Simulation summary

orthorhombic palladium monosilicide, at 1.5 GPa | optPBE-vdW | N(E) within ~0.2 eV of EF: 0.256 states/eV per atom
cotunnite (plumbous chloride), shear strain of +2.25% between the [010] and [100] directions | r2SCAN | mean nearest-neighbour distance: 2.850 Å | distance from lead to the closest atom in its first coordination shell: 2.830 Å | largest Pb–ligand distance in the first coordination shell: 3.134 Å